Calculated properties

At the r2SCAN on HSE06 geometries level, an interstitial Ni atom (Ni<sub>i</sub>) in monoclinic HfO<sub>2</sub> (P2<sub>1</sub>/c, no. 14) (charge +1, spin 1/2, about Ci symmetry, nucleus: O with 4 Hf at 2.14 to 2.28 Å, 2.68 Å from the atom with the most spin, mean of 2 alike) (remark: in a test radical the isotropic part was over 25% off the all-electron value) shows a ¹⁷O isotropic hyperfine coupling constant of 4.69 MHz and an axial component of the ¹⁷O hyperfine tensor, (A∥ − A<sub>iso</sub>)/2 of -0.18 MHz.
At the r2SCAN on HSE06 geometries level, Tc incorporated on the Si sublattice (TcSi) in alpha-quartz SiO<sub>2</sub> (charge +2, spin 1/2, about C2 symmetry, nucleus: O with 2 Si at 1.58 to 1.63 Å, 4.1 Å from the atom with the most spin, mean of 2 alike) (remark: in a test radical the isotropic part was over 25% off the all-electron value) shows a ¹⁷O isotropic hyperfine coupling constant of -1.17 MHz and an axial component of the ¹⁷O hyperfine tensor, (A∥ − A<sub>iso</sub>)/2 of -0.98 MHz.
At the DD-PBE0 on HSE06 geometries level, the C-N pair (CAl–NO) in alpha-Al<sub>2</sub>O<sub>3</sub> (R-3c, no. 167) (charge -1, spin 1/2, about C1 symmetry, nucleus: O with 1 C at 1.44 Å and 3 Al at 1.95 to 2.12 Å, 1.44 Å from the atom with the most spin) (remark: this charge is never the stable one) shows a ¹⁷O isotropic hyperfine coupling constant of -15.5 MHz, an axial component of the ¹⁷O hyperfine tensor, (A∥ − A<sub>iso</sub>)/2 of -10.4 MHz, an electric quadrupole interaction constant eQV_zz/h of O-17 of -8.66 MHz and a Voronoi spin population of the atom of 0.051 electrons.